HI adsorbed on the Ru(0001) surface precovered with 2.9 × 10^14 CH$_2$CHCH$_2$/cm², slab cell with a surface area of 1.02 nm² by RPBE//rev-vdW-DF2 (remark: the same calculation in rev-vdW-DF2 missed its lab check on clean surfaces) → E$_{ads}$ (negative if bound) 0.25 eV